DFT results

Q: What does HSE06 with spin-orbit coupling give for Cu₃NbO₄ (I4̄2m, tetragonal)?
A: The HSE06 Rashba fraction of the CBM spin texture is 0.00 %.